| Formula | Symmetry | System | Method | DMFT-calculated electronic gap of the paramagnet [eV] | Largest long-time local moment (z component, paramagnetic DMFT) [μ_B] | Maximum root-mean-square z component of the instantaneous local moment in DMFT [μ_B] | experiment |
|---|---|---|---|---|---|---|---|
| FeAlRh$_{2}$O$_{6}$ | P$\bar{6}$m2 | double counting: following, kelvin: 600 | PBEsol+DMFT at 600 K, paramagnetic | 2.0 | 4.6 | 4.66 | - |
| CaFe$_{2}$O$_{4}$ | C2/c | double counting: following, kelvin: 600 | PBEsol+DMFT at 600 K, paramagnetic | 3.8 | 4.7 | 4.75 | CaFe2O4 (Pnma): band gap = 1.9 eV (p-type) |
| MnOs$_{3}$ | P6$_{3}$/mmc | double counting: fixed, kelvin: 600 | PBEsol+DMFT at 600 K with a fixed double counting, paramagnetic | 0.0 | 2.5 | 3.02 | - |
| Mn$_{2}$ZrSn | Fm$\bar{3}$m | double counting: fixed, kelvin: 600 | PBEsol+DMFT at 600 K with a fixed double counting, paramagnetic | 0.0 | 2.6 | 3.04 | - |